According to B2GP-PLYP-D3(BJ)//ωB97X-D3(BJ), the gas-phase dissociative electron attachment e⁻ + NbCl4(OiPr) → NbCl4 + OiPr⁻ (remark: not checked against measurements) has a thermochemical onset at 0 K of 1.89 eV. At the CCSD(T)//ωB97X-D3(BJ) level, the gas-phase dissociative ionization e⁻ + CoCp(OH2) → CoCp + H2O⁺ + 2 e⁻ (remark: not checked against measurements; some of this molecule's thresholds have a large triples correction) shows a thermochemical onset at 0 K of 13.44 eV. At the r²SCAN-D4//ωB97X-D3(BJ) level, the gas-phase dissociative electron attachment e⁻ + BMe2(tBu) → BMe(tBu)⁻ + CH3 (remark: not checked against measurements) shows a thermochemical onset at 0 K of 4.14 eV. According to B2GP-PLYP-D3(BJ)//ωB97X-D3(BJ), the gas-phase ion-pair formation e⁻ + SbH2(OSiMe3) → SbH2⁻ + OSiMe3⁺ (rearranged) + e⁻ (remark: not checked against measurements) has a thermochemical onset at 0 K of 8.15 eV. According to ωB97M-V//ωB97X-D3(BJ), the gas-phase dissociative ionization e⁻ + SiMe3(hfac) → SiMe2(hfac) + CH3⁺ + 2 e⁻ (hfac: hexafluoroacetylacetonato) (remark: not checked against measurements) has a thermochemical onset at 0 K of 11.27 eV. At the CCSD(T)//ωB97X-D3(BJ) level, the gas-phase ion-pair formation e⁻ + Zr(OEt)2 → Zr(OEt)⁺ + OEt⁻ + e⁻ (remark: not checked against measurements; a ground state's spin is unsure) shows a thermochemical onset at 0 K of 9.34 eV. At the B2GP-PLYP-D3(BJ)//ωB97X-D3(BJ) level, the reaction Mn(CF3)(CO)5(g) + e⁻ → Mn(CF3)(CO)4⁺(g) + CO(g) + 2e⁻ (remark: not checked against measurements; the double hybrid and the other functionals disagree; a ground state's spin is unsure) shows a thermochemical onset at 0 K of 11.26 eV. According to CCSD(T)//ωB97X-D3(BJ), the gas-phase dissociative ionization e⁻ + SnMe(NMe2) → SnMe + NMe2⁺ (rearranged) + 2 e⁻ (remark: not checked against measurements) has a thermochemical onset at 0 K of 8.56 eV. At the PBE0-D3(BJ)//ωB97X-D3(BJ) level, the gas-phase dissociative ionization e⁻ + Hf(OMe)4(thf) → Hf(OMe)4 + THF⁺ + 2 e⁻ (thf: tetrahydrofuran) (remark: not checked against measurements) shows a thermochemical onset at 0 K of 9.53 eV. At the CCSD(T)//ωB97X-D3(BJ) level, the gas-phase dissociative ionization e⁻ + GeCl2(NEtMe) → GeCl2 + NEtMe⁺ (rearranged) + 2 e⁻ (remark: not checked against measurements) shows a thermochemical onset at 0 K of 6.50 eV. According to CCSD(T)//ωB97X-D3(BJ), the gas-phase dissociative electron attachment e⁻ + PMe2(NEtMe) → PMe(NEtMe) + CH3⁻ (remark: not checked against measurements) has a thermochemical onset at 0 K of 2.89 eV. At the CCSD(T)//ωB97X-D3(BJ) level, the gas-phase ion-pair formation e⁻ + SiMe3(nBu) → SiMe2(nBu)⁺ + CH3⁻ + e⁻ (remark: not checked against measurements) shows a thermochemical onset at 0 K of 9.72 eV. According to PBE0-D3(BJ)//ωB97X-D3(BJ), the gas-phase dissociative ionization e⁻ + SbH(NEtMe)2 → SbH(NEtMe)⁺ + NEtMe + 2 e⁻ (remark: not checked against measurements) has a thermochemical onset at 0 K of 8.66 eV. At the ωB97M-V//ωB97X-D3(BJ) level, the gas-phase ion-pair formation e⁻ + CoCp(C2Me2)(CO) → CoCp(CO)⁻ + MeC≡CMe⁺ + e⁻ (C2Me2: 2-butyne) (remark: not checked against measurements; the double hybrid and the other functionals disagree; spin-contaminated) shows a thermochemical onset at 0 K of 9.11 eV. According to r²SCAN-D4//ωB97X-D3(BJ), the gas-phase dissociative ionization e⁻ + ScCl2(OSiMe3) → ScCl2 + OSiMe3⁺ (rearranged) + 2 e⁻ (remark: not checked against measurements) has a thermochemical onset at 0 K of 11.89 eV. At the ωB97M-V//ωB97X-D3(BJ) level, the gas-phase ion-pair formation e⁻ + VEt3(OH) → VEt3⁺ (rearranged) + OH⁻ + e⁻ (remark: not checked against measurements) shows a thermochemical onset at 0 K of 8.90 eV. According to CCSD(T)//ωB97X-D3(BJ), the gas-phase dissociative electron attachment e⁻ + Y(tBu)Cl2 → Y(tBu)Cl + Cl⁻ (remark: not checked against measurements) has a thermochemical onset at 0 K of 1.87 eV. According to PBE0-D3(BJ)//ωB97X-D3(BJ), the gas-phase dissociative electron attachment e⁻ + Si(GeH3)(NMe2)3 → Si(NMe2)3⁻ + GeH3 (remark: not checked against measurements) has a thermochemical onset at 0 K of 2.23 eV. According to r²SCAN-D4//ωB97X-D3(BJ), the gas-phase dissociative ionization e⁻ + Ge(Me-amd)2 → Ge(Me-amd) + Me-amd⁺ (rearranged) + 2 e⁻ (Me-amd: N,N'-dimethylacetamidinato) (remark: not checked against measurements) has a thermochemical onset at 0 K of 11.10 eV. At the CCSD(T)//ωB97X-D3(BJ) level, the gas-phase dissociative electron attachment e⁻ + SeMe(OSiMe3) → SeMe⁻ + OSiMe3 (remark: not checked against measurements) shows a thermochemical onset at 0 K of 1.16 eV. At the CCSD(T)//ωB97X-D3(BJ) level, the gas-phase dissociative ionization e⁻ + Sc(OH)(OEt)2 → Sc(OEt)2⁺ + OH + 2 e⁻ (remark: not checked against measurements) shows a thermochemical onset at 0 K of 11.14 eV. According to ωB97M-V//ωB97X-D3(BJ), the gas-phase dissociative ionization e⁻ + Se(NEt2)(OH) → Se(NEt2)⁺ + OH + 2 e⁻ (remark: not checked against measurements) has a thermochemical onset at 0 K of 10.07 eV. At the PBE0-D3(BJ)//ωB97X-D3(BJ) level, the gas-phase ion-pair formation e⁻ + Ti(OMe)4(NHMe2) → Ti(OMe)4⁻ + HNMe2⁺ + e⁻ (remark: not checked against measurements) shows a thermochemical onset at 0 K of 8.27 eV. According to B2GP-PLYP-D3(BJ)//ωB97X-D3(BJ), the gas-phase ion-pair formation e⁻ + Hf(iPr)(NMe2)3 → Hf(iPr)(NMe2)2⁺ (rearranged) + NMe2⁻ + e⁻ (remark: not checked against measurements) has a thermochemical onset at 0 K of 9.09 eV. At the r²SCAN-D4//ωB97X-D3(BJ) level, the reaction Mn(SiH3)(CO)4(g) + e⁻ → Mn(SiH3)(CO)3⁺(g) + CO(g) + 2e⁻ (remark: not checked against measurements; a ground state's spin is unsure) shows a thermochemical onset at 0 K of 10.23 eV. According to CCSD(T)//ωB97X-D3(BJ), the gas-phase dissociative electron attachment e⁻ + SnEt4 → SnEt3 + C2H5⁻ (remark: not checked against measurements) has a thermochemical onset at 0 K of 3.04 eV. According to CCSD(T)//ωB97X-D3(BJ), the gas-phase dissociative ionization e⁻ + SiPhF3 → SiPhF2⁺ + F + 2 e⁻ (remark: not checked against measurements) has a thermochemical onset at 0 K of 14.15 eV. At the PBE0-D3(BJ)//ωB97X-D3(BJ) level, the fragmentation of gaseous SeH(NiPr2) into SeH and NiPr2⁻ upon electron capture (remark: not checked against measurements) shows a thermochemical onset at 0 K of 1.25 eV. At the PBE0-D3(BJ)//ωB97X-D3(BJ) level, the gas-phase dissociative electron attachment e⁻ + Cu(nacnac)(OH2) → Cu(OH2) + nacnac⁻ (nacnac: N,N'-dimethyl-2,4-pentanediiminato) (remark: not checked against measurements) shows a thermochemical onset at 0 K of 1.87 eV. According to ωB97M-V//ωB97X-D3(BJ), the fragmentation of gaseous Co(OAc)3 into Co(OAc)2 and OAc⁻ upon electron capture (remark: not checked against measurements) has a thermochemical onset at 0 K of -1.01 eV. According to B2GP-PLYP-D3(BJ)//ωB97X-D3(BJ), the gas-phase dissociative ionization e⁻ + SiH(NMe2)2 → SiH(NMe2) + NMe2⁺ (rearranged) + 2 e⁻ (remark: not checked against measurements) has a thermochemical onset at 0 K of 7.96 eV. According to CCSD(T)//ωB97X-D3(BJ), the gas-phase dissociative electron attachment e⁻ + Co(CO)(NO)(CNMe) → Co(CO)(NO) + CNMe⁻ (as loosely held pieces) (CNMe: methyl isocyanide) (remark: not checked against measurements; some of this molecule's thresholds have a large triples correction) has a thermochemical onset at 0 K of 2.03 eV.